Calculated properties

Crystal; System; Functional; Hirshfeld partial charge on yttrium [e]; Hirshfeld Nα − Nβ for the Y atom
gaseous YEt2(OH)⁺; doublet, rearranged, cation of: diethyl(hydroxo)yttrium; ωB97X-D3(BJ); 0.92; 0.12